{"formula": "polar o-phase (Pca21) HfO2 (001) film with 6 layers of metal ions and vacuum on both sides", "case": "polar axis c, 1×2 cell, with 2 × (OH⁻ added on the positive face and H⁺ added on the negative face), doped with 2 N for O and 1 O vacancy per 52 Å² cell, dopants in the outermost cation layer at the polarization's negative face", "xc": "r2SCAN+rVV10", "remark": "not checked against measurements", "shortest distance from O vacancy to N [Å]": 2.43, "distance between the two closest N atoms [angstrom]": 3.30, "mean bond-vector change far from the dopant atoms [angstrom]": 0.01}